We ran PBEsol on rescaled r2SCAN geometries on the Cu_Ru + C_i defect complex in ruthenium (Ru) (space group P6₃/mmc) (supercell size: 96 sites) (remark: not checked against measurements) and found that its binding energy (of the most stable configuration found, positive if they attract) is 0.186 eV.